Simulation summary

We ran BEEF-vdW on rev-vdW-DF2 geometries on an ordered monolayer of the thiol C11H24OS (R-SH → RS* + H*, R = 11-hydroxyundecyl, H* on a surface anion) on bare rutile TiO2(110) (3.49 molecules per nm², 2 per cell) (remark: this kind of calculation missed its lab check; sensitive to the slab's thickness; such changes were mostly too negative; protons moved, so the layer isn't quite the equation's product) and found that its coating-induced work function change Δφ from the vacuum level shift under flat-band conditions is -1.29 eV.
We ran harmonic transition-state theory on RPBE//rev-vdW-DF2 on Al–F bond cleavage in Al(N(CH3)2)F* to give Al(N(CH3)2)* and F* on Al-terminated Ni2Al3(10-11) and found that its log10 k_fwd (s⁻¹) at 200 °C is 3.4, its log10 k_fwd (s⁻¹) at 300 °C is 4.9, its log10 k_fwd (s⁻¹) at 400 °C is 6.0 and its base-10 logarithm of the per-site reverse rate constant in s⁻¹ at 300 °C and unit coverages is 6.6.
We ran HSE06 hybrid DFT on the O-Li pair (O_N–Li_Ga) in GaN (charge +1, spin 1, about C1 symmetry, nucleus: O with 1 Li at 1.91 Å and 3 Ga at 1.95 to 1.98 Å, part of the defect, 3.45 Å from the atom with the most spin) and found that its principal component of A(¹⁷O) with the smallest absolute value is 0.08 MHz, its intermediate-magnitude principal value of the ¹⁷O hyperfine tensor is 0.62 MHz, its ¹⁷O A-tensor eigenvalue of largest magnitude is -0.97 MHz and its core correction A_1c to the ¹⁷O Fermi-contact hyperfine coupling is 0.49 MHz.
When a Ga atom (with a share of the trapped electrons; neighbours O at 2.11, 2.17 and 2.18 Å; nearest metal Ga at 3.08 Å; 3.15 Å from the defect) at interstitial H (charge -1; as a hydroxyl; nearest metals Ga at 2.5 Å, Ga at 2.6 Å, Ga at 2.9 Å, Ga at 3.2 Å and Ga at 3.2 Å) in amorphous Ga2O3 (a-Ga2O3) is calculated with r²SCAN ΔSCF (remark: not checked against measurements; a learned potential made the glass; it may ionize in a larger cell; metals trap two of the electrons; without the cell's charged background, about 0.2 eV higher per unit of positive charge), the Ga 2p core-level shift (CLS) from the mean Ga binding energy in the pristine film is -1.69 eV.
When an added argon atom in amorphous Ru50Ta50 (in one cell, at the highest saddle of the easiest endless path, with nearby atoms Ru 2.32, Ta 2.34, Ru 2.39, Ta 2.70 Å away, without zero-point energy) is calculated with RPBE on rescaled r²SCAN geometries (remark: not checked against measurements; a most stable site has a host atom moved to another place, and a lower one may have been missed; for H in metallic glasses such barriers are mostly above the measured ones; a learned potential made the glass), the diffusion activation energy is 2.39 eV.
When Cu in an interstitial position in inverse spinel Zn2SnO4 (P4122) is calculated with HSE06 + a hydrogenic model with r²SCAN's band mass (remark: a lower state may be missing; less sure for a partly filled d or f shell; the host's gap may be too narrow; this method missed its lab check), the (1+/0) charge transition level above the VBM is 3.28 eV and the donor ionization energy (1+/0) is 0.03 eV.
When Si–O bond cleavage in Si(OH)F2-OSiH3 (a cluster model of SiO2) by HF in aqueous solution (with 2 extra explicit water molecules and 1 M etchant, via an associative route) is calculated with DLPNO-CCSD(T)/CBS//B3LYP-D4 plus ωB97M-V/SMD solvation (remark: this method missed its lab check), the Gibbs free energy of the reactant complex relative to the separated reactants at 25 °C is 22.5 kJ mol⁻¹, the Gibbs energy of activation for TS1 measured from the separated reactants (Si-F formation and H transfer, 25 °C) is 47.7 kJ mol⁻¹, the ΔG of the first intermediate (adduct) vs. separated reactants at 25 °C is 28.1 kJ mol⁻¹, the ΔG of the second intermediate vs. separated reactants (adduct, 25 °C) is 33.1 kJ mol⁻¹, the Gibbs free energy change from the isolated reactants to transition state 3 (silicon–oxygen bond scission) at 25 °C is 36.5 kJ mol⁻¹ and the free energy of the product complex with respect to the isolated reactants at 25 °C is 33.6 kJ mol⁻¹.
We ran HSE06 hybrid DFT on the H-Sr pair (H_i–Sr_Hf) in baddeleyite-type HfO2 (energetically preferred configuration in each charge state) (remark: not checked against measurements) and found that its minimum eigenvalue of the elastic dipole tensor P(q = -1), electron chemical potential at the VBM (positive for a defect that expands the host) is 12.1 eV, its elastic dipole P_mid (intermediate eigenvalue, positive for outward expansion of the crystal), charge -1, E_F = VBM is 18.7 eV and its P_1 in the -1 charge state for E_F = E_v (elastic dipole principal values ordered P_1 ≥ P_2 ≥ P_3, positive for dilatation of the crystal) is 26.4 eV.
When the reaction O-H* + Ti(OiPr)4 → O-Ti(OiPr)3* + iPrOH (first ligand exchange) on hydroxylated bixbyite In2O3(111), with 3.4 bridging OH per nm² (1.78 nm² cell) is calculated with r²SCAN+rVV10 (remark: this method missed its lab check on barriers; a more strongly bound state lies off this path), the transition-state energy relative to the adsorbed state is 0.42 eV.
We ran RPBE//rev-vdW-DF2 on the reaction Mo(NH2)(CO)4* → Mo(CO)4* + NH2* on Mo/N-terminated β-Mo2N(001) (remark: this method puts whole depositions too far uphill; a ligand is bound by another atom than usual; a bond is so stretched that an adsorbate may be little more than its pieces) and found that its energy change of the surface reaction, each species adsorbed on its own is 0.79 eV.
We ran G0W0@ωB97X-D3(BJ)//ωB97X-D3(BJ) on gaseous GeMe(NH2)3 (name: triamino(methyl)germane) and found that its binding energy of occupied level 7 counted down from the HOMO, degenerate levels counted once is 14.3 eV, its binding energy of occupied level 8 counted down from the HOMO, degenerate levels counted once is 14.5 eV, its binding energy of occupied level 9 counted down from the HOMO, degenerate levels counted once is 16.0 eV, its binding energy of occupied level 10 counted down from the HOMO, degenerate levels counted once is 16.4 eV and its binding energy of occupied level 11 counted down from the HOMO, degenerate levels counted once is 17.5 eV.
We ran LAK on r²SCAN geometries on an O atom (bonded to 2 In, 1 Ga and 1 Zn; 3.59 Å from the defect) at an O vacancy with one H 2.5 Å away (charge -1; as H on metal; the missing O was bonded to 2 In, 1 Ga and 1 Zn; the metals nearest to the vacant site are In at 1.8 Å, In at 1.9 Å, In at 2.7 Å, In at 3.3 Å and Ga at 3.6 Å) in amorphous In-Ga-Zn-O (In:Ga:Zn = 5:1:3) (remark: such values missed their lab check; a learned potential made the glass; it may ionize in a larger cell; metals trap two of the electrons, and in HSE06 such forms are almost never as stable as charge +1) and found that its oxygen-17 quadrupolar coupling C_Q is 2.30 MHz.
We ran optB88-vdW on rev-vdW-DF2 geometries on an ordered monolayer of the thiol C11H22S (R-SH → RS* + ½ H2, R = undec-10-enyl) on bare RuAl(110) (3.19 molecules per nm², 2 per cell) (remark: not checked against measurements; r2SCAN+rVV10's magnetism here may be an artefact; noisy by about 0.05 eV) and found that its bare-substrate work function is 4.92 eV.
When O vacancy with added N near the amorphous HfO2/amorphous In3GaZn2O8 interface (0.5 Å deep in a-In3GaZn2O8, measured from interface 2) is calculated with HSE06 hybrid DFT (remark: one site in one model; the defect moves or rebonds away from this site; a lower structure may be missing; not checked against measurements), the passivation energy with respect to molecular N2 for E_F at midgap of amorphous In3GaZn2O8 (exothermic < 0) is 1.86 eV and the passivation reaction energy at the midgap Fermi level of amorphous In3GaZn2O8, NH3 consumed and 3/2 H2 formed (negative if exothermic) is 2.97 eV.
When a Mo atom (in Cl3MoO; bonded to O and 3 Cl, and to 3 Rh of the surface) of the adsorbed product of the step MoOCl4 → MoOCl3* + Cl* on clean Rh(111) (surface coverage 1.01 nm⁻²) is calculated with r²SCAN+rVV10 (remark: the product may have lower forms), the length of the Mo–O bond is 1.68 Å, the shortest Mo–Cl bond length is 2.41 Å, the distance from Mo to its farthest bonded Cl neighbor is 2.63 Å, the d_min(Mo_ads–Rh_surf) is 2.38 Å, the longest Mo–Rh(surf) bond length is 3.03 Å and the Δz above the uppermost heavy atom of the adsorbate-free surface is 2.2 Å.
When the Li-Li pair (Li_Mg–Li_Mg) in MgO (energetically preferred configuration in each charge state) is calculated with DD-r²SCAN (remark: the pair may not be bound; not checked against measurements), the minimum eigenvalue of the elastic dipole tensor P(q = -2), electron chemical potential at the VBM (positive for a defect that expands the host) is 2.3 eV, the elastic dipole P_mid (intermediate eigenvalue, positive for outward expansion of the crystal), charge -2, E_F = VBM is 2.7 eV and the P_1 in the -2 charge state for E_F = E_v (elastic dipole principal values ordered P_1 ≥ P_2 ≥ P_3, positive for dilatation of the crystal) is 2.7 eV.
When interstitial F in the Cu(111) subsurface (F adlayer at 5.9 at./nm² (3 at./cell), most weakly held atom buried at its energetically preferred site no more than 2.15 Å down, rest of the layer still on the surface) is calculated with RPBE on rescaled rev-vdW-DF2 geometries (remark: the same calculation in rev-vdW-DF2 missed its lab check on pure metals; a host atom moved far off its site; metastable, as a structure with another adatom moved lies lower), the E_rel with respect to F_ads is 2.26 eV.
When the band of the O-H stretch of weakly hydrogen-bonded OH bonded to Si (2 modes per cell) at the reacting site after the step In-O-H* + HfCl4 → In-O-HfCl3* + HCl (earlier: InMe3 binds at O-H and loses Me as CH4, then H2O replaces the grafted group's Me with OH, releasing CH4 (twice)) on (101)-oriented alpha-cristobalite SiO2 with 4.9 Q3 Si-OH surface sites per nm² (cell area 1.6 nm²) is calculated with r²SCAN+rVV10 (remark: such values missed their lab check in r2SCAN+rVV10; the product may have lower forms), the ν̃_harm of the band's lowest-wavenumber component is 3750 cm^-1, the harmonic frequency ω of the band's highest-frequency mode is 3779 cm^-1, the harmonic infrared absorption frequency for surface-normal polarisation is 3755 cm^-1 and the harmonic IR band position for light polarized parallel to the surface is 3764 cm^-1.
We ran r2SCAN meta-GGA on Si transport along the coincidence interface of Rh(111) with β-Si3N4(0001) (25:3 coincidence cell, rotation angle 30°, Si3N4 strained by 2% and 2%) (remark: this method missed its lab check; an idealized interface) and found that its activation energy for diffusion along [-101] (including any defect formation energy) is 2.76 eV, its activation energy for diffusion along [1-21] (including any defect formation energy) is 2.76 eV, its minimum activation energy over directions, referenced to bulk diffusion is -0.09 eV and its activation energy in the easiest direction minus the bulk value, plus the segregation energy is -0.96 eV.
We ran r²SCAN+rVV10 on rev-vdW-DF2 geometries on an ordered monolayer of the amine C18H39N (R-NH2 → RNH2*, R = octadecyl) on clean Al(111) (coverage 4.15 molecules nm⁻², 2 per surface cell) (remark: not checked against measurements; a thicker slab binds a little more weakly) and found that its reaction energy per molecule relative to the uncoated surface and gas-phase molecules (negative = favorable) is -2.12 eV.
We ran r2SCAN meta-GGA on a Ga atom (bonded to 4 O; 2.90 Å from the defect) at interstitial H (charge -1; as H on metal; nearest metals Ga at 1.6 Å, Ga at 2.9 Å, In at 2.9 Å, In at 3.0 Å and Ga at 3.2 Å) in amorphous ternary oxide containing indium and gallium in a mole ratio of 3 to 1 (remark: such values missed their lab check; a learned potential made the glass; usually not the lowest form at this charge) and found that its C_Q(⁷¹Ga) is 15.5 MHz and its electric field gradient asymmetry parameter is 0.69.
When aniline adsorbed on hydroxylated α-Al2O3(0001), with 5.1 terminal OH and 5.1 bridging OH per nm² (0.73 intact molecules per nm²) is calculated with ωB97M-V//r²SCAN+rVV10 (remark: not checked against measurements; at best metastable, as a reacted form is lower in r2SCAN+rVV10; a bond of the surface opens), the binding energy to the surface (negative if bound) is -1.27 eV.
We ran HISS + transition-state theory with a kT/h prefactor on a near-interface Hf-O bond in monoclinic HfO2(001) on a-SiO2 (0.1 Å into the monoclinic HfO2 from interface 2, total charge 0, reaction: among the atoms of Hf-O + H2, a step that breaks Si-O and H-H and forms Si-H, Si-O and O-H) (remark: one path at one site in one model; a more direct path may be much lower; not checked against measurements) and found that its log10(k_forward [s⁻¹]), ZPE included, at 125 °C is -17.5, its log10(k_forward [s⁻¹]), ZPE included, at 400 °C is -4.8, its log10 of the backward rate constant in s⁻¹, including ZPE correction, at 125 °C is 2.4 and its log10 of the backward rate constant in s⁻¹, including ZPE correction, at 400 °C is 6.9.
When one adsorbed In atom on the bare (100) surface of TiC (prior to any reaction with the substrate) is calculated with DFT (PBEsol) (remark: the same calculation in r2SCAN+rVV10 missed its lab check), the adsorption energy relative to the isolated gas-phase atom (positive = exothermic) is 2.28 eV.
When an O atom (neighbours Ga at 1.83 Å (which has 5 O), Ga at 1.86 Å (4 O), Ga at 1.92 Å (4 O); 2.37 Å from the defect) at an O vacancy holding one H (charge -1; as H on metal; the missing O was bonded to 2 Ga and 1 Zn; nearest metals Ga at 1.4 Å, Ga at 1.8 Å, Zn at 2.8 Å, Ga at 3.2 Å and Ga at 3.3 Å) in amorphous Ga-Zn oxide (Ga:Zn = 5:1) is calculated with HSE06 ΔSCF on r²SCAN geometries (remark: not checked against measurements; a learned potential made the glass; metals trap two of the electrons; without the cell's charged background, about 0.2 eV higher per unit of positive charge), the O 1s core-level shift (CLS) from the mean O binding energy in the pristine film is -0.21 eV.
When the SiHCl3* → SiHCl2* + Cl* step on Si-terminated TaSi2(10-12) at a N(CH3)2 precoverage of 3.9 nm⁻² (surface cell area 1.53 nm²) is calculated with harmonic transition-state theory on rev-vdW-DF2 (remark: this method missed its lab check on clean surfaces' barriers; the layer rearranges into a higher form than its reference, and a lower one may exist; the barrier may be too low, as DFT didn't follow the whole path), the base-10 logarithm of the per-site reverse rate constant in s⁻¹ at 300 °C and unit coverages is 3.4.
We ran G0W0@r²SCAN + r²SCAN relaxation energies on an Ag atom occupying a Ti lattice site in rhombohedral BaTiO3 (remark: less sure for a partly filled d or f shell; a charge may not be stable; the host's gap is unsure; not converged with the cell's size; not checked against measurements) and found that its (1+/0) charge transition level above the VBM is 0.84 eV.
When a recoiling Te atom in Sb2Te3 (tetradymite structure, bonded to 6 Sb, 140-atom cell at 0 K, at r2SCAN+rVV10's lattice, kicked about 3° off [0001], 48° from pointing at a bonded neighbour, on a line that passes 2.4 Å from the Sb atom 2.1 Å ahead, one trajectory after a recoil of 10.9 eV) is calculated with RPBE on r²SCAN geometries (remark: not checked against measurements), the trajectory maximum of E_pot − E_pot(perfect crystal) is 8.53 eV.
We ran DD-PBE0 on HSE06 geometries on Mo on Al's site in wurtzite AlN (P63mc) (charge +1, spin 1, about C3v symmetry, nucleus: Al with 4 N at 1.89 to 1.91 Å, 3.22 Å from the atom with the most spin, mean of 3 alike) and found that its quadrupole coupling constant C_Q(²⁷Al) is 1.93 MHz and its net unpaired spin inside the atomic Voronoi polyhedron is 0.010 electrons.
When an O vacancy in amorphous In-Hf oxide (In:Hf = 5:1) (mean over 7 sites with 3 In + 1 Hf around the O site, Fermi level at the conduction band minimum, against ½O2) is calculated with HSE06 hybrid DFT (remark: a learned potential made the glass; not checked against measurements), the energy of formation for charge state +2 is 2.75 eV.
When a W atom occupying a C lattice site in 4H-SiC (4H polytype, off-site W_C(h) resembling W_i next to V_C, charge state +3, 1 unpaired electron, phonon–free-carrier scattering excluded, averaged over directions) is calculated with HSE06 (partly with r²SCAN force constants) + T-matrix and Boltzmann transport (remark: the same calculation in r2SCAN missed its lab check on dopants that give free carriers; the defect's scattering is probably a little low; leaves out scattering by the defect's spin or reorientation; from a small supercell, whose images affect the defect strongly), the κ_L at room temperature with 1 × 10¹⁷ defects/cm³ is 462 W/(m K), the lattice thermal conductivity at room temperature for a defect concentration of 1 × 10¹⁸ cm⁻³ is 403 W/(m K), the κ_ph (T = 300 K, n_def = 1 × 10¹⁹ cm⁻³) is 242 W/(m K) and the κ_L at room temperature with 1 × 10²⁰ defects/cm³ is 88.0 W/(m K).
We ran PBE0-D3(BJ)/SMD//B3LYP-D4 with 12 explicit outer waters on the aqueous binding of HPO4²⁻ to [Ge(H2O)4]²⁺ yielding [Ge(H2PO4)(OH)(H2O)] + 2 H2O (ligand, in any protonation state: phosphate) (remark: the same calculation in ωB97M-V/SMD missed its lab check; the method's mean absolute error on like measurements is 3.3 log units) and found that its lg K for complex formation at 25 °C is 10.9.